DFT (r2SCAN) run on amorphous Ga-Zn oxide (Ga:Zn = 1:1), O atom (bonded to 1 Ga and 2 Zn; 2.84 Å from the defect) at an O vacancy holding one H (charge -1; as H on metal; the missing O was bonded to 1 Ga and 3 Zn; nearest metals Ga at 1.8 Å, Zn at 2.6 Å, Zn at 2.6 Å, Zn at 2.7 Å and Ga at 2.8 Å) (remark: such values missed their lab check; a learned potential made the glass; metals trap two of the electrons; includes a lasting rearrangement of the glass) finished: C_Q(¹⁷O) = 3.47 MHz, asymmetry parameter η of the electric field gradient tensor = 0.36
DD-PBE0 on HSE06 geometries run on HfSiO4 (space group I41/amd), Y on Hf's site next to interstitial H, charge +1, spin 1/2, about C1 symmetry, nucleus: O with 1 Si at 1.60 Å, 1 Hf at 2.17 Å and 1 Y at 2.33 Å, 2.55 Å from the atom with the most spin finished: isotropic hyperfine interaction with the oxygen-17 nucleus = -2.95 MHz, ¹⁷O dipolar hyperfine coupling T (A∥ = a_iso + 2T) = -7.86 MHz, ¹⁷O nuclear quadrupole coupling e²Qq/h = -3.54 MHz, local spin population from Voronoi analysis = 0.043 electrons
G0W0@ωB97X-D3(BJ)//ωB97X-D3(BJ) run on gaseous SnF4(PH3), name: tetrafluoro(phosphine)tin finished: binding energy of occupied level 1 counted down from the HOMO, degenerate levels counted once = 12.4 eV
RPBE at r2SCAN's lattice run on hexagonal lanthana, O-site F next to O-site N, 0 charge state, O sites with CN = 6 and CN = 4, Cs symmetry finished: mean N–La distance (defect N to 4 La neighbours) = 2.352 Å, mean F–La distance (defect F to 6 La neighbours) = 2.803 Å
r2SCAN on r2SCAN+rVV10 geometries run on bare TiN(100) surface, O atom (bonded to C, and to Ti of the surface; one of 2 alike) of intact adsorbed RuCpEt(CO)2, θ = 0.86 nm⁻² finished: net Bader charge of the oxygen atom in the ground state = -1.24 e, Bader charge of O with the core hole (hole charge included) = -0.78 e, increase in the adsorbate's Bader electron population with the core hole (an overestimate of the charge transfer) = 0.72, range of initial-state O 1s core-level shifts among like atoms (max − min) = 0.09 eV
DFT (r2SCAN) run on amorphous Ga-Zn-O with Ga:Zn = 2:1, O atom (bonded to 3 Ga and 1 Zn; 3.41 Å from the defect) at an O vacancy holding one H (charge +1; as H on metal; the missing O was bonded to 2 Ga and 2 Zn; nearest metals Ga at 1.7 Å, Ga at 2.2 Å, Zn at 2.5 Å, Zn at 2.5 Å and Zn at 2.9 Å) (remark: not checked against measurements; a learned potential made the glass; without the cell's charged background, about 0.2 eV higher per unit of positive charge; with the core hole its sign may differ) finished: initial-state O 1s core-level binding energy shift relative to the O average in the defect-free film = -0.07 eV, initial-state ΔBE(O 1s) vs. the same atom without the defect = 0.15 eV
LAK on r2SCAN geometries run on GaAlAs2 (P-4m2) with a substitutional Si concentration of 6.8×10²⁰/cm³ (6.25% of Al lattice sites), neutral dopants arranged periodically in an ordered alloy, fixed undoped r2SCAN cell, without spin-orbit interaction (remark: not checked against measurements; the sampled k-points may miss some valleys) finished: EF − E_CBM of the pure host at equal electron concentration with a homogeneous compensating background charge = 0.388 eV
PBEsol on HSE06 geometries run on cubic carbon (C) (space group Fd-3m), Mg substitutional next to an O substitutional, charge -1, spin 1/2, about Cs symmetry, nucleus: Mg with 1 O at 1.75 Å and 10 C at 1.84 to 2.56 Å, part of the defect, 2.55 Å from the atom with the most spin (remark: the isotropic part lacks core polarization) finished: ²⁵Mg isotropic hyperfine coupling constant = 0.47 MHz, axial component b of the ²⁵Mg hyperfine tensor (A∥ = A_iso + 2b) = -0.38 MHz
DFT-PBEsol run on 2H-MoS2 (space group P63/mmc), O on S's site next to Ti on Mo's site, 2H polytype, at the measured lattice, charge -2, Cs symmetry, local vibrational mode: the 3rd highest of 3, mostly of atoms other than the defect's O, in a phonon gap (remark: its lab check passed, but had no case like this) finished: ω_harm = 255 1/cm
binary-encounter-Bethe (BEB) theory on Hartree-Fock orbitals with an ωB97M-V threshold run on gaseous InH2(NEtMe), name: (ethylmethylamido)dihydridoindium (remark: this method missed its lab check) finished: maximum total electron-impact ionization cross section = 15.4 Å²
r2SCAN+rVV10 run on hydrogen-passivated silicon (110) surface outside the reaction site, reaction SbH3(g) → SbH2* + H* (dissociative adsorption) at two top atoms that face each other across a trough (bare Si and bare Si), surface cell area 1.25 nm² (remark: not checked against measurements) finished: energy of reaction, from isolated reactants to product = -2.70 eV
r2SCAN+rVV10//rev-vdW-DF2 run on gaseous AlC7H23N2Si2 in the saturated vapor over solid Al2(hmds)2(Me)2(NH2)2, molecular crystal, space group P21/c, 2 formula units per primitive cell, hypothetical packing copied from the Ga analogue (remark: the same calculation in rev-vdW-DF2 missed its lab check on differences between like compounds; melting and decomposition are ignored; a very soft mode may overstate the entropy and pressure) finished: amount fraction at the temperature at which the equilibrium vapour pressure is 1 Torr = 4.3e-06
LAK on r2SCAN geometries run on amorphous In-Zn-O with In:Zn = 2:1, O atom (bonded to 3 In and 1 Zn; 3.70 Å from the defect) at an O vacancy (charge 0; the missing O was bonded to 4 In; nearest metals In at 1.4 Å, In at 2.0 Å, In at 2.4 Å, In at 2.8 Å and Zn at 3.7 Å) (remark: such values missed their lab check; a learned potential made the glass) finished: C_Q(¹⁷O) = 1.11 MHz
r2SCAN+rVV10 run on Cl-terminated (-111) surface of monoclinic HfO2 with 9.2 Cl atoms per nm², ligand transfer Cl* + H(Me2amd) → Me2amd* + HCl (Me2amd = N,N'-dimethylacetamidinate), which hands Me2amd to a top Hf atom (originally bonded to 4 O and 3 Cl), surface unit cell of 1.31 nm² (remark: includes the strain of a crowded layer; the saddle may be that of another motion) finished: zero-point correction to the activation barrier from the adsorbed state = -0.10 eV, ZPVE correction to the saddle-point energy relative to isolated reactants = -0.06 eV
DFT (r2SCAN) run on amorphous In-Ga-Zn-O (In:Ga:Zn = 5:1:6), O atom (bonded to 3 In and 1 Zn; 3.90 Å from the defect) at an O vacancy holding one H (charge +1; as H on metal; the missing O was bonded to 4 Zn; nearest metals Zn at 1.9 Å, Zn at 1.9 Å, Zn at 1.9 Å, Zn at 2.2 Å and Ga at 3.4 Å) (remark: not checked against measurements; a learned potential made the glass; without the cell's charged background, about 0.2 eV higher per unit of positive charge; with the core hole its sign may differ) finished: initial-state O 1s core-level binding energy shift relative to the O average in the defect-free film = -0.37 eV, initial-state ΔBE(O 1s) vs. the same atom without the defect = 0.01 eV
r2SCAN+rVV10//rev-vdW-DF2 run on CH2NH2* fragmentation step giving CH2* + NH2* on a CoSi2(110) slab with an Co/Si mixed termination (remark: not checked against measurements) finished: ΔE of reaction with adsorbates at infinite separation = -0.98 eV